Relaxed structures from a DFT study of these cases:
- a Si dangling bond (backed by three C) with added SH near the interface of Al2O3 on 4H-SiC(0001)
- a Si dangling bond (backed by three C) near the interface of Al2O3 on 4H-SiC(0001)

They can include metastable forms and reference structures, such as a clean host or a free molecule. Learned potentials proposed many of the starting structures, and made any amorphous part.

A periodic cell (Al50C75H4O81SSi75), relaxed in r2SCAN:
286
Lattice="11.0974 0 0 -0.4268 11.0892 0 0.2194 0.2714 24.2736" pbc="T T T"
C 8.17 0.784 0.123
C 10.323 3.069 0.218
C 7.311 3.735 0.205
C 4.277 4.426 0.169
C 6.479 6.644 0.22
C 0.431 8.195 0.203
C 5.578 9.615 0.178
C 0.051 0.075 0.289
C 5.17 1.506 0.307
C 3.425 7.504 0.28
C 8.668 8.9 0.261
C 2.582 10.466 0.279
C 2.207 2.325 0.373
C 1.289 5.228 0.379
C 9.456 5.968 0.421
Si 6.478 0.253 0.799
Si 8.602 2.51 0.784
Si 5.605 3.26 0.833
Si 4.736 6.178 0.761
Si 6.885 8.388 0.787
Si 0.454 1.828 0.876
Si 7.727 5.438 0.894
Si 1.699 7.007 0.864
Si 3.918 9.197 0.899
Si 0.868 9.884 0.878
Si 8.994 10.67 0.851
Si 3.488 1.062 0.974
Si 2.635 4.045 0.996
Si 10.702 4.731 1.048
Si 9.91 7.688 0.984
C 6.469 0.288 2.717
C 8.601 2.514 2.717
C 5.605 3.262 2.74
C 4.737 6.218 2.7
C 6.906 8.429 2.708
C 9.023 10.659 2.749
C 3.475 1.051 2.818
C 0.492 1.795 2.77
C 2.62 4.019 2.841
C 7.733 5.464 2.781
C 1.752 6.962 2.769
C 9.882 7.698 2.837
C 3.891 9.197 2.772
C 0.916 9.916 2.77
C 10.718 4.735 2.878
Si 1.759 0.55 3.406
Si 9.87 1.295 3.383
Si 6.893 2.02 3.354
Si 3.917 2.783 3.423
Si 0.912 3.505 3.449
Si 8.997 4.228 3.424
Si 6.02 4.989 3.38
Si 3.05 5.755 3.405
Si 8.162 7.197 3.401
Si 5.188 7.941 3.352
Si 2.19 8.684 3.404
Si 10.301 9.433 3.41
Si 7.317 10.154 3.368
Si 4.347 10.902 3.404
Si 0.063 6.473 3.453
C 1.769 0.551 5.294
C 9.876 1.296 5.282
C 6.888 2.025 5.263
C 3.911 2.775 5.304
C 0.92 3.508 5.322
C 9.013 4.242 5.31
C 6.028 4.994 5.281
C 3.054 5.745 5.296
C 0.066 6.473 5.328
C 8.166 7.207 5.295
C 5.186 7.946 5.265
C 2.199 8.684 5.296
C 10.306 9.435 5.298
C 7.316 10.156 5.269
C 4.338 10.901 5.289
Si 6.47 0.3 5.907
Si 3.484 1.042 5.906
Si 0.489 1.78 5.918
Si 8.585 2.516 5.911
Si 5.623 3.267 5.909
Si 2.632 4.017 5.915
Si 10.729 4.744 5.929
Si 7.738 5.483 5.919
Si 4.761 6.23 5.917
Si 1.775 6.964 5.938
Si 9.874 7.708 5.925
Si 6.887 8.438 5.914
Si 3.909 9.176 5.917
Si 0.921 9.913 5.918
Si 9.017 10.659 5.905
C 6.466 0.298 7.796
C 3.491 1.044 7.783
C 0.499 1.779 7.801
C 8.583 2.518 7.796
C 5.631 3.274 7.797
C 2.639 4.022 7.793
C 10.734 4.748 7.807
C 7.753 5.491 7.803
C 4.766 6.234 7.808
C 1.776 6.957 7.824
C 9.879 7.712 7.804
C 6.887 8.44 7.805
C 3.905 9.181 7.815
C 0.929 9.903 7.799
C 9.014 10.659 7.787
Si 8.159 0.792 8.439
Si 5.198 1.544 8.415
Si 2.235 2.293 8.389
Si 10.289 3.019 8.393
Si 7.334 3.78 8.447
Si 4.35 4.506 8.425
Si 1.346 5.231 8.446
Si 9.458 5.993 8.445
Si 0.489 8.181 8.449
Si 8.591 8.936 8.441
Si 2.626 10.421 8.446
Si 10.732 11.118 8.395
Si 6.477 6.713 8.454
Si 3.482 7.457 8.456
Si 5.612 9.666 8.459
C 8.142 0.787 10.346
C 5.201 1.56 10.288
C 2.248 2.309 10.27
C 10.282 3.005 10.261
C 4.359 4.501 10.32
C 9.48 6.005 10.325
C 6.488 6.705 10.341
C 0.496 8.17 10.345
C 8.588 8.944 10.322
C 10.734 11.103 10.268
C 7.354 3.797 10.364
C 1.345 5.215 10.357
C 3.471 7.453 10.36
C 5.601 9.66 10.367
C 2.623 10.441 10.358
Si 0.505 1.77 10.666
Si 3.508 1.09 10.949
Si 8.587 2.506 10.908
Si 5.654 3.275 10.904
Si 2.657 4.024 10.914
Si 10.709 4.725 10.94
Si 4.786 6.23 10.948
Si 9.015 10.659 10.929
Si 6.421 0.3 10.984
Si 7.808 5.54 11.034
Si 1.764 6.93 10.97
Si 9.87 7.731 10.979
Si 6.889 8.425 11.002
Si 3.891 9.18 10.966
Si 0.919 9.889 10.952
H 4.756 6.193 12.438
O 10.605 4.587 12.53
O 6.186 0.351 12.611
O 3.681 1.218 12.63
O 8.495 2.467 12.579
O 5.664 3.228 12.579
O 2.811 4.053 12.606
O 1.819 6.879 12.636
O 9.742 7.895 12.63
O 6.911 8.269 12.598
O 3.757 9.285 12.617
O 0.87 9.686 12.597
O 9.108 10.723 12.568
S 0.715 1.594 12.705
O 8.034 5.682 12.671
H 0.891 2.922 12.834
Al 4.097 2.985 13.528
Al 4.242 10.858 13.477
Al 8.094 7.407 13.583
Al 9.327 4.188 13.702
Al 1.977 8.513 13.689
Al 10.096 9.449 13.731
Al 9.605 1.126 13.792
Al 6.932 2.386 13.769
Al 2.522 5.443 13.947
O 10.175 2.745 14.45
O 7.944 1.047 14.597
O 5.141 2.002 14.64
O 7.688 3.826 14.593
O 8.658 8.864 14.635
O 2.682 10.16 14.61
O 10.343 11.071 14.609
O 3.921 4.426 14.729
O 2.844 7.103 14.736
O 0.452 8.804 14.796
O 1.229 4.562 14.996
O 9.709 5.397 15.02
Al 1.012 11.018 14.961
O 5.123 10.506 15.142
O 1.942 1.637 15.172
O 7.505 6.833 15.25
Al 0.649 2.819 15.262
Al 7.864 5.168 15.75
Al 6.677 11.205 15.784
Al 0.077 5.539 15.983
Al 3.803 9.63 16.07
Al 4.709 1.387 16.234
Al 8.1 8.378 16.241
Al 4.415 4.409 16.426
Al 2.822 7.177 16.496
O 0.954 6.909 16.637
Al 0.343 8.626 16.637
O 0.545 10.61 16.697
O 10.932 2.386 16.808
O 6.204 4.404 16.772
O 4.522 8.011 16.817
O 6.371 1.394 16.895
O 2.305 8.888 16.871
O 7.345 10.024 16.904
O 3.456 11.128 17.046
O 4.036 2.788 17.14
O 9.668 8.444 17.174
O 8.855 5.068 17.308
O 3.225 5.544 17.267
Al 0.211 0.889 17.603
O 0.292 4.735 17.641
Al 6.811 2.954 17.7
O 7.27 7.444 17.732
Al 9.987 3.589 17.826
Al 1.92 10.434 17.886
O 8.481 2.633 18.121
Al 5.605 7.78 18.208
O 1.819 1.079 18.413
Al 1.841 5.176 18.407
Al 8.627 6.477 18.365
Al 3.247 2.112 18.571
O 9.624 11.24 18.601
O 0.564 9.038 18.652
Al 7.113 10.311 18.696
O 5.531 9.48 18.892
Al 9.885 9.044 19.011
O 2.335 3.555 19.184
Al 9.113 1.484 19.441
O 10.541 2.696 19.351
O 6.127 3.458 19.364
O 9.813 7.217 19.431
O 2.689 9.987 19.376
O 4.573 1.191 19.48
O 5.345 6.454 19.514
O 7.334 0.805 19.577
O 8.168 9.283 19.624
O 1.682 6.434 19.684
Al 4.301 10.477 19.672
O 8.122 5.495 19.765
Al 1.771 8.403 19.848
Al 6.459 5.11 19.943
Al 0.983 2.846 20.126
Al 5.903 2.039 20.455
O 3.368 8.113 20.619
Al 9.429 6.271 20.93
O 1.496 1.371 21.046
O 10.194 9.681 20.954
Al 4.425 6.883 21.061
O 9.597 1.136 21.229
O 0.698 4.19 21.207
Al 1.512 5.817 21.434
Al 8.503 9.175 21.419
O 4.511 10.322 21.434
Al 11.141 0.251 21.489
O 1.36 9.091 21.528
O 4.416 2.55 21.607
O 3.423 5.465 21.603
O 11.02 6.842 21.738
O 8.282 7.383 21.719
O 7.197 2.335 21.793
O 6.439 5.139 21.783
O 5.728 7.87 21.851
O 9.252 4.683 22.015
Al 3.021 9.333 22.037
O 7.258 10.347 21.979
Al 2.969 1.441 22.121
Al 8.241 0.931 22.392
Al 7.657 3.95 22.513
Al -0.012 8.521 22.528
Al 5.742 9.586 22.488
Al 3.939 4.059 22.613
Al 6.88 6.775 22.568
Al 10.849 4.207 22.737
O 2.756 10.963 23.029
O 0.399 0.332 23.14
O 3.528 8.05 23.127
O 9.361 9.142 23.121
O 2.597 2.821 23.172
O 1.232 5.266 23.227
H 5.364 1.767 23.487
H 9.73 6.289 23.607

A periodic cell (Al50C75H4O81SSi75, charge +1, net moment 1 μB), relaxed in r2SCAN:
286
Lattice="11.0974 0 0 -0.4268 11.0892 0 0.2194 0.2714 24.2736" pbc="T T T"
C 8.174 0.785 0.12
C 10.324 3.068 0.22
C 7.313 3.735 0.207
C 4.28 4.427 0.169
C 6.482 6.644 0.22
C 0.436 8.194 0.207
C 5.583 9.616 0.175
C 0.055 0.078 0.289
C 5.173 1.506 0.308
C 3.429 7.502 0.276
C 8.675 8.901 0.257
C 2.585 10.464 0.279
C 2.21 2.325 0.374
C 1.291 5.225 0.373
C 9.459 5.968 0.421
Si 6.483 0.253 0.796
Si 8.605 2.51 0.783
Si 5.607 3.26 0.831
Si 4.739 6.178 0.758
Si 6.889 8.389 0.783
Si 8.998 10.671 0.848
Si 0.456 1.828 0.877
Si 7.73 5.439 0.893
Si 1.703 7.005 0.861
Si 3.922 9.197 0.895
Si 0.872 9.885 0.877
Si 3.491 1.061 0.973
Si 2.637 4.045 0.994
Si 10.705 4.73 1.046
Si 9.913 7.688 0.984
C 6.473 0.289 2.718
C 8.604 2.515 2.719
C 5.607 3.263 2.741
C 4.74 6.219 2.701
C 6.91 8.431 2.708
C 9.027 10.66 2.749
C 3.478 1.051 2.819
C 0.495 1.796 2.773
C 2.623 4.02 2.841
C 7.737 5.465 2.783
C 1.755 6.962 2.77
C 9.885 7.699 2.839
C 3.895 9.197 2.771
C 0.919 9.917 2.771
C 10.722 4.736 2.878
Si 5.191 7.943 3.349
Si 1.762 0.551 3.405
Si 9.873 1.296 3.381
Si 6.896 2.021 3.351
Si 3.919 2.783 3.42
Si 0.915 3.506 3.447
Si 9.001 4.229 3.42
Si 6.023 4.991 3.376
Si 3.053 5.756 3.404
Si 8.164 7.199 3.398
Si 2.193 8.686 3.402
Si 10.304 9.435 3.409
Si 7.321 10.155 3.367
Si 4.351 10.903 3.401
Si 0.066 6.474 3.451
C 1.772 0.553 5.297
C 9.88 1.298 5.285
C 6.891 2.026 5.264
C 3.913 2.776 5.305
C 0.923 3.51 5.325
C 9.017 4.244 5.311
C 6.032 4.996 5.28
C 3.058 5.746 5.3
C 0.07 6.474 5.331
C 8.169 7.21 5.296
C 5.19 7.949 5.267
C 2.203 8.688 5.3
C 10.31 9.438 5.302
C 7.321 10.159 5.273
C 4.341 10.903 5.292
Si 6.473 0.302 5.904
Si 3.485 1.044 5.906
Si 0.492 1.781 5.915
Si 8.588 2.518 5.905
Si 5.625 3.268 5.901
Si 2.636 4.016 5.913
Si 10.732 4.745 5.924
Si 7.741 5.487 5.911
Si 4.766 6.234 5.913
Si 1.78 6.968 5.934
Si 9.878 7.711 5.92
Si 6.891 8.441 5.914
Si 3.914 9.179 5.917
Si 0.923 9.917 5.92
Si 9.022 10.662 5.907
C 6.468 0.301 7.799
C 3.491 1.046 7.791
C 0.501 1.783 7.807
C 8.586 2.521 7.796
C 5.632 3.274 7.791
C 2.643 4.018 7.8
C 10.739 4.749 7.815
C 7.757 5.494 7.8
C 4.772 6.237 7.809
C 1.783 6.963 7.825
C 9.883 7.716 7.807
C 6.891 8.444 7.813
C 3.911 9.185 7.822
C 0.93 9.911 7.809
C 9.021 10.665 7.798
Si 8.161 0.795 8.434
Si 5.2 1.546 8.411
Si 2.23 2.289 8.394
Si 10.292 3.014 8.386
Si 7.331 3.782 8.429
Si 4.357 4.509 8.417
Si 1.36 5.238 8.431
Si 9.458 5.999 8.427
Si 0.495 8.188 8.447
Si 8.596 8.942 8.442
Si 2.63 10.422 8.448
Si 10.737 11.13 8.411
Si 6.483 6.716 8.451
Si 3.49 7.462 8.455
Si 5.619 9.671 8.465
C 8.144 0.796 10.346
C 5.204 1.562 10.288
C 2.252 2.31 10.297
C 10.274 3.015 10.274
C 7.344 3.8 10.342
C 4.366 4.509 10.311
C 9.482 6.012 10.325
C 6.502 6.704 10.348
C 0.502 8.181 10.346
C 8.598 8.952 10.33
C 10.739 11.131 10.298
C 1.36 5.224 10.353
C 3.483 7.459 10.363
C 5.614 9.666 10.386
C 2.627 10.441 10.364
Si 0.496 1.791 10.746
Si 10.722 4.745 10.822
Si 3.517 1.084 10.947
Si 8.563 2.517 10.892
Si 5.647 3.279 10.898
Si 2.677 4.033 10.92
Si 4.794 6.233 10.949
Si 9.02 10.673 10.924
Si 6.427 0.313 10.989
Si 7.809 5.519 11.019
Si 1.776 6.948 10.973
Si 9.882 7.744 10.973
Si 6.903 8.422 11.009
Si 3.9 9.186 10.973
Si 0.922 9.902 10.964
H 4.771 6.195 12.439
O 10.638 4.618 12.513
O 6.205 0.409 12.628
O 3.675 1.213 12.629
O 8.447 2.526 12.563
O 5.654 3.232 12.575
O 2.871 4.116 12.601
O 1.827 6.886 12.638
O 9.762 7.874 12.632
O 6.945 8.227 12.603
O 3.775 9.296 12.623
O 0.865 9.675 12.606
O 9.109 10.751 12.565
O 8.106 5.579 12.667
S 0.938 1.888 12.761
H 0.234 3.978 12.797
Al 4.101 3.004 13.536
Al 4.249 10.866 13.496
Al 9.159 4.155 13.649
Al 8.145 7.419 13.601
Al 6.878 2.319 13.75
Al 1.997 8.513 13.701
Al 10.171 9.434 13.724
Al 9.56 1.024 13.825
Al 2.577 5.462 13.951
O 10.235 2.675 14.237
O 10.417 11.094 14.546
O 7.94 1.02 14.61
O 5.122 1.969 14.627
O 7.647 3.758 14.63
O 8.704 8.88 14.634
O 2.695 10.156 14.612
O 3.946 4.426 14.749
O 2.874 7.11 14.736
O 0.471 8.786 14.802
O 1.231 4.552 14.918
O 9.713 5.263 14.986
Al 1.062 11.029 14.983
O 5.134 10.479 15.137
Al 0.703 2.787 15.172
O 7.571 6.81 15.236
O 2.026 1.628 15.251
Al 7.854 5.134 15.778
Al 6.656 11.195 15.81
Al 0.08 5.499 15.957
Al 3.814 9.618 16.084
Al 4.677 1.397 16.24
Al 8.12 8.382 16.243
Al 4.434 4.421 16.451
Al 2.822 7.174 16.501
O 0.947 6.885 16.605
Al 0.349 8.612 16.646
O 10.872 2.372 16.676
O 0.535 10.618 16.693
O 6.229 4.416 16.789
O 4.524 8.005 16.823
O 6.355 1.397 16.886
O 2.3 8.881 16.87
O 7.353 10.019 16.904
O 3.458 11.119 17.045
O 4.056 2.803 17.159
O 9.675 8.43 17.176
O 8.903 5.09 17.295
O 3.231 5.546 17.268
Al 0.203 0.929 17.59
O 0.336 4.686 17.599
Al 6.805 2.94 17.719
O 7.273 7.437 17.712
Al 10.001 3.58 17.781
Al 1.907 10.441 17.889
O 8.487 2.648 18.113
Al 5.612 7.778 18.214
O 1.82 1.101 18.39
Al 1.852 5.166 18.41
Al 8.645 6.493 18.361
Al 3.257 2.119 18.585
O 0.568 9.035 18.641
O 9.618 11.229 18.568
Al 7.118 10.307 18.701
O 5.531 9.482 18.885
Al 9.891 9.06 19.017
O 2.353 3.56 19.198
O 10.597 2.639 19.261
Al 9.12 1.474 19.421
O 6.127 3.459 19.37
O 9.824 7.226 19.437
O 2.68 10 19.378
O 4.58 1.19 19.478
O 5.35 6.456 19.514
O 7.346 0.808 19.557
O 8.167 9.272 19.621
O 1.678 6.429 19.677
Al 4.299 10.474 19.672
O 8.128 5.5 19.751
Al 1.771 8.403 19.848
Al 6.467 5.115 19.944
Al 0.994 2.836 20.118
Al 5.895 2.046 20.468
O 3.372 8.118 20.608
Al 9.431 6.271 20.929
O 10.194 9.697 20.937
O 1.505 1.365 21.038
Al 4.424 6.887 21.065
O 9.607 1.159 21.211
O 0.679 4.181 21.191
Al 1.508 5.807 21.428
Al 8.51 9.174 21.418
O 4.513 10.323 21.433
Al 11.145 0.257 21.488
O 1.359 9.084 21.528
O 4.414 2.55 21.607
O 3.42 5.465 21.598
O 11.024 6.836 21.74
O 8.286 7.384 21.72
O 7.197 2.334 21.792
O 6.444 5.142 21.781
O 5.731 7.874 21.849
O 9.249 4.68 22.011
Al 3.022 9.332 22.037
O 7.268 10.354 21.971
Al 2.97 1.438 22.125
Al 8.252 0.938 22.385
Al 7.656 3.951 22.514
Al -0.002 8.508 22.537
Al 5.75 9.592 22.484
Al 3.936 4.061 22.613
Al 6.883 6.778 22.568
Al 10.846 4.199 22.734
O 2.756 10.959 23.029
O 0.397 0.351 23.139
O 3.526 8.043 23.121
O 9.373 9.144 23.116
O 2.597 2.819 23.172
O 1.233 5.253 23.22
H 5.366 1.767 23.488
H 9.732 6.289 23.607

A periodic cell (Al50C75H4O81SSi75, charge +3, net moment 1 μB), relaxed in r2SCAN:
286
Lattice="11.0974 0 0 -0.4268 11.0892 0 0.2194 0.2714 24.2736" pbc="T T T"
C 8.173 0.784 0.115
C 10.315 3.063 0.215
C 7.305 3.736 0.204
C 4.269 4.434 0.167
C 6.472 6.647 0.217
C 0.422 8.189 0.206
C 8.669 8.898 0.247
C 5.573 9.622 0.172
C 0.048 0.086 0.266
C 5.167 1.511 0.306
C 1.275 5.215 0.349
C 3.412 7.514 0.268
C 2.565 10.477 0.265
C 2.203 2.331 0.364
C 9.448 5.964 0.418
Si 6.48 0.253 0.8
Si 8.598 2.506 0.787
Si 5.604 3.262 0.838
Si 4.736 6.178 0.767
Si 6.881 8.385 0.787
Si 0.455 1.832 0.887
Si 7.721 5.435 0.898
Si 1.697 6.997 0.867
Si 3.922 9.198 0.907
Si 0.868 9.868 0.885
Si 8.989 10.66 0.853
Si 3.491 1.064 0.981
Si 2.639 4.045 1
Si 10.692 4.72 1.045
Si 9.902 7.677 0.988
C 6.462 0.294 2.718
C 8.592 2.518 2.719
C 5.593 3.267 2.742
C 4.726 6.225 2.702
C 6.898 8.437 2.707
C 9.019 10.663 2.748
C 3.466 1.054 2.821
C 0.485 1.799 2.776
C 2.609 4.023 2.842
C 7.723 5.469 2.783
C 1.742 6.961 2.77
C 9.872 7.702 2.838
C 3.881 9.203 2.774
C 0.904 9.921 2.769
C 10.711 4.737 2.876
Si 1.751 0.554 3.416
Si 9.862 1.299 3.387
Si 6.886 2.025 3.358
Si 3.908 2.786 3.43
Si 8.989 4.231 3.425
Si 6.012 4.993 3.383
Si 3.042 5.756 3.416
Si 8.151 7.2 3.404
Si 5.182 7.946 3.359
Si 2.182 8.686 3.41
Si 10.291 9.434 3.417
Si 7.31 10.159 3.373
Si 4.342 10.909 3.413
Si 0.903 3.508 3.456
Si 0.052 6.473 3.456
C 1.757 0.557 5.306
C 9.867 1.303 5.289
C 6.877 2.033 5.266
C 3.896 2.78 5.311
C 0.908 3.513 5.332
C 9.003 4.25 5.311
C 6.015 5.002 5.281
C 3.041 5.747 5.308
C 0.055 6.479 5.332
C 8.154 7.217 5.296
C 5.174 7.955 5.269
C 2.187 8.691 5.305
C 10.296 9.443 5.306
C 7.308 10.167 5.275
C 4.326 10.911 5.301
Si 6.46 0.311 5.912
Si 3.468 1.05 5.922
Si 0.477 1.786 5.928
Si 8.574 2.525 5.908
Si 5.608 3.274 5.906
Si 2.618 4.016 5.929
Si 10.717 4.75 5.929
Si 7.724 5.494 5.91
Si 4.748 6.239 5.918
Si 1.763 6.971 5.943
Si 9.862 7.717 5.924
Si 6.875 8.45 5.916
Si 3.898 9.186 5.925
Si 0.907 9.921 5.931
Si 9.008 10.67 5.915
C 6.454 0.314 7.806
C 3.469 1.053 7.81
C 0.482 1.789 7.826
C 8.57 2.531 7.798
C 5.611 3.28 7.793
C 2.622 4.016 7.822
C 10.724 4.757 7.818
C 7.736 5.504 7.796
C 4.751 6.244 7.81
C 1.766 6.967 7.834
C 9.866 7.723 7.808
C 6.873 8.456 7.811
C 3.895 9.194 7.829
C 0.912 9.916 7.821
C 9.006 10.674 7.809
Si 8.146 0.81 8.442
Si 5.181 1.554 8.42
Si 2.206 2.289 8.428
Si 10.272 3.027 8.39
Si 7.31 3.791 8.421
Si 4.339 4.516 8.422
Si 1.342 5.243 8.444
Si 9.438 6.006 8.42
Si 6.46 6.73 8.441
Si 8.578 8.948 8.441
Si 10.722 11.136 8.426
Si 3.473 7.471 8.46
Si 0.477 8.191 8.454
Si 5.603 9.686 8.468
Si 2.612 10.426 8.462
C 5.183 1.571 10.299
C 10.252 3.039 10.283
C 7.318 3.816 10.329
C 4.348 4.516 10.313
C 9.458 6.014 10.313
C 6.472 6.73 10.334
C 8.579 8.956 10.33
C 10.725 11.135 10.324
C 8.138 0.821 10.364
C 2.214 2.302 10.362
C 1.346 5.228 10.376
C 3.468 7.471 10.37
C 0.484 8.177 10.355
C 5.601 9.691 10.39
C 2.609 10.441 10.381
Si 0.442 1.803 10.759
Si 10.712 4.759 10.836
Si 8.548 2.552 10.894
Si 5.629 3.29 10.898
Si 2.667 4.037 10.942
Si 4.774 6.242 10.947
Si 9.002 10.672 10.922
Si 6.423 0.337 10.993
Si 3.503 1.078 10.968
Si 7.766 5.545 10.965
Si 1.769 6.953 10.981
Si 9.859 7.739 10.962
Si 6.879 8.444 11.003
Si 3.893 9.197 10.982
Si 0.91 9.891 10.983
H 4.763 6.205 12.44
O 10.525 4.692 12.524
O 6.244 0.463 12.647
O 8.461 2.652 12.574
O 5.66 3.233 12.574
O 2.914 4.129 12.614
O 7.999 5.63 12.631
O 9.74 7.834 12.63
O 6.908 8.271 12.602
O 3.797 9.311 12.633
O 0.866 9.617 12.624
O 9.103 10.715 12.558
O 3.669 1.2 12.651
O 1.842 6.862 12.651
S 0.893 2.032 12.802
H 0.184 4.726 13.137
Al 4.124 2.996 13.545
Al 8.955 4.307 13.508
Al 4.272 10.877 13.499
Al 8.104 7.472 13.59
Al 6.891 2.286 13.723
Al 2.012 8.475 13.725
Al 10.262 9.305 13.736
Al 9.611 0.803 13.882
O 10.668 2.346 13.894
Al 2.66 5.476 13.935
O 10.53 10.96 14.512
O 8.018 1.019 14.633
O 5.151 1.951 14.626
O 7.627 3.748 14.625
O 8.712 8.9 14.629
O 2.69 10.134 14.628
O 2.92 7.1 14.747
O 3.975 4.414 14.768
O 1.223 4.578 14.832
O 0.48 8.595 14.814
O 9.737 5.095 14.946
Al 1.14 11.072 15.007
O 5.151 10.478 15.135
Al 0.816 2.826 15.23
O 7.648 6.779 15.221
O 2.11 1.665 15.264
Al 7.867 5.1 15.806
Al 6.68 11.183 15.81
Al 0.071 5.487 15.947
Al 3.833 9.604 16.089
Al 4.708 1.383 16.241
Al 8.146 8.371 16.241
O 10.799 2.318 16.547
Al 4.486 4.417 16.462
Al 2.862 7.157 16.512
O 0.983 6.821 16.672
Al 0.381 8.563 16.662
O 0.562 10.627 16.683
O 6.287 4.413 16.811
O 4.55 8.003 16.819
O 6.388 1.383 16.883
O 2.314 8.859 16.876
O 7.374 10.004 16.9
O 3.475 11.108 17.043
O 4.111 2.798 17.166
O 9.695 8.383 17.174
O 9.01 5.127 17.271
O 3.282 5.534 17.27
O 0.42 4.565 17.509
Al 0.204 0.944 17.598
Al 6.815 2.914 17.742
Al 10.023 3.557 17.732
O 7.291 7.423 17.69
Al 1.917 10.438 17.887
O 8.509 2.667 18.12
Al 5.637 7.776 18.209
Al 8.691 6.521 18.349
O 1.841 1.117 18.365
Al 1.875 5.162 18.375
O 9.624 11.193 18.549
Al 3.288 2.123 18.583
O 0.574 9.037 18.629
Al 7.125 10.299 18.695
O 5.539 9.478 18.886
Al 9.898 9.078 19.017
O 10.671 2.556 19.158
O 2.385 3.563 19.196
Al 9.133 1.453 19.404
O 6.139 3.455 19.377
O 2.681 9.999 19.383
O 7.37 0.806 19.539
O 4.597 1.186 19.482
O 5.366 6.454 19.502
O 9.847 7.242 19.455
O 8.167 9.258 19.614
O 8.151 5.504 19.721
O 1.671 6.409 19.656
Al 4.303 10.469 19.67
Al 1.767 8.394 19.838
Al 6.491 5.117 19.928
Al 1.023 2.816 20.09
Al 5.892 2.052 20.48
O 3.36 8.101 20.607
Al 9.431 6.266 20.925
O 10.19 9.702 20.933
O 1.519 1.35 21.029
Al 4.429 6.873 21.039
O 9.623 1.174 21.197
O 0.667 4.153 21.169
Al 1.508 5.785 21.401
Al 8.506 9.167 21.409
O 4.5 10.32 21.437
Al 11.155 0.253 21.476
O 1.35 9.081 21.524
O 4.413 2.549 21.612
O 3.417 5.459 21.588
O 11.031 6.814 21.746
O 8.285 7.378 21.721
O 7.195 2.327 21.794
O 6.452 5.142 21.767
O 5.718 7.87 21.848
O 9.246 4.671 22.003
Al 3.017 9.319 22.022
O 7.267 10.352 21.963
Al 2.977 1.435 22.118
Al 8.257 0.936 22.37
Al 7.653 3.948 22.509
Al -0.007 8.489 22.529
Al 5.747 9.591 22.476
Al 3.933 4.063 22.607
Al 6.876 6.776 22.562
Al 10.839 4.178 22.717
O 2.737 10.953 23.039
O 0.39 0.381 23.139
O 3.512 8.048 23.13
O 9.372 9.147 23.112
O 2.593 2.813 23.175
O 1.236 5.228 23.211
H 5.36 1.773 23.486
H 9.718 6.282 23.604
